Calculated properties

compound & symmetry & case & method & remark & result \\
\hline
AuKSe$_2$O$_8$ & P$\bar{1}$ & - & WC & doubtful: it includes the strain energy of another functional's geometry & enthalpy of formation -0.73 eV/atom \\
Na2AgPd3Al4 & P-4m2 & - & PET-OMAD-S (machine-learned potential) & doubtful: it relaxed to a cell whose proportions differ from the given one's by over 8% & mean atomic volume 18.4 Å3/atom \\
SiCl$_4$ & I$\bar{4}$3m & at 1 GPa & HSE06+D3 & - & computed direct band gap 7.497 eV; hole effective mass m$_h$* harmonically averaged over directions 1.818 m0; optical transition energy (median) 12.02 eV \\
cubic TaKO$_3$ & - & +1% biaxial strain in the (110) plane & PBEsol & doubtful & hole effective mass m$_h$* harmonically averaged over directions 1.466 m0 \\
RbAlP (rubidium aluminum phosphide) & C2/m & -1.6% uniaxial strain along [010] & PBEsol & - & hole effective mass m$_h$* harmonically averaged over directions 0.489 m0; strain energy 1.437 meV atom⁻¹; stress along the uniaxial loading direction (positive for tension) -1.095 GPa \\
CaCd2O3 & Cmmm & - & LDA & - & computed bandgap 0.00 eV \\
ordered Ge$_{0.25}$Si$_{0.75}$ & P$\bar{4}$m2 & - & PBEsol & - & elastic constant C$_{33}$ 145.9 GPa; elastic constant C$_{44}$ 71.53 GPa; Voigt-Reuss-Hill Poisson ratio ν$_{VRH}$ 0.224; empirically predicted hardness H$_V$ 8.944 GPa; longitudinal sound velocity v$_l$ (polycrystalline) 7.265 km s⁻¹; transverse acoustic velocity v$_T$ in polycrystalline form 4.333 km s⁻¹ \\
LuSeO$_3$F & P$\bar{1}$ & -0.5% biaxial strain in the (001) plane & HSE06 & - & mean atomic volume 16.1 Å3/atom \\
Ba2Y2S5 & Ima2 & - & PBEsol & - & mass density 3.844 g/cm^3; mean distance to the closest neighbouring atom 2.700 Å; cell length a 19.42 Å; unit-cell edge length b 7.605 Å; c-axis length 7.171 Å; mean distance between the Y site and its first-shell neighbors 2.636 Å \\
CuBa$_2$Si$_2$O$_7$ & P$\bar{4}$2$_1$m & at 4 GPa & HSE06 & - & net magnetization 0.08 μB per atom \\
intermetallic Y$_3$Ir & Cmcm & at 2 GPa & r2SCAN & - & largest Y–ligand distance in the first coordination shell 2.890 Å; volume change -3.249 % \\
PdNb$_2$S$_6$ (palladium niobium sulfide) & C2/m & at 0.5 GPa & r2SCAN+D3(BJ) & - & computed bandgap 0.00 eV \\